First-principles data

La5YIn6 (space group #71)
functional: r²SCAN
avg. Bader charge (La): 1.17 e
avg. Bader charge (Y): 1.46 e
avg. Bader charge (In): -1.22 e

Ti2IrZn (space group P4/mmm)
functional: r²SCAN
avg. Bader charge (Ti): 1.39 e
avg. Bader charge (Ir): -2.11 e
avg. Bader charge (Zn): -0.66 e

AgIn3Sn (space group Fmmm)
functional: r²SCAN
avg. Bader charge (Ag): -0.36 e
avg. Bader charge (In): 0.16 e
avg. Bader charge (Sn): -0.11 e

LiMgInMo3O12 (space group #2)
functional: r²SCAN
avg. Bader charge (Li): 0.91 e
avg. Bader charge (Mg): 1.78 e
avg. Bader charge (In): 2.11 e
avg. Bader charge (Mo): 2.77 e
avg. Bader charge (O): -1.09 e

Sr12Ca3Mg (space group #123)
functional: r²SCAN
avg. Bader charge (Sr): 0.50 e
avg. Bader charge (Ca): -1.34 e
avg. Bader charge (Mg): -2.02 e

ordered Ta5Se0.5S1.5 (space group #99)
functional: r2SCAN+rVV10
avg. Bader charge (Ta): 0.45 e
avg. Bader charge (Se): -0.94 e
avg. Bader charge (S): -1.17 e

ordered K0.5Na1.5ZrSe3 (space group #12)
functional: r2SCAN+rVV10
avg. Bader charge (K): 0.76 e
avg. Bader charge (Na): 0.86 e
avg. Bader charge (Zr): 2.09 e
avg. Bader charge (Se): -1.25 e

Ba2Ti4O9F2 (space group #12)
functional: r²SCAN
avg. Bader charge (Ba): 1.67 e
avg. Bader charge (Ti): 2.33 e
avg. Bader charge (O): -1.22 e
avg. Bader charge (F): -0.83 e